compound, case, theory, remark, core-hole screening contribution to the O 1s BE shift relative to the substrate signal [eV]
hydroxylated wurtzite ZnO(0001) (5.6 bridging OH/nm²), "surface O atom (bonded to H and Zn, and to Al of the adsorbate; donating an H bond to O; 0.6 Å above the adsorbate-free surface's top heavy atom; one of 2 alike) beside reacted AlCl3 (split into AlCl2 (on O and Zn) and Cl (on Zn)), coverage 0.92 per nm²", r2SCAN ΔSCF on r2SCAN+rVV10 geometries, "its lab check passed, but had no case like this; the slab has an unscreened polarization field; other products may be lower", 1.41